DFT results

* single Ga atom on S-deficient freestanding monolayer 1T-HfS₂, with a closest pair of S atoms removed from the top and bottom surfaces: rev-vdW-DF2 on r2SCAN+rVV10 geometries (remark: the same calculation in r2SCAN+rVV10 missed its lab check) binding energy (at its deepest site, against the free atom, positive if bound) 2.30 eV, energy relative to an adatom on the pristine sheet (at its deepest site) 0.01 eV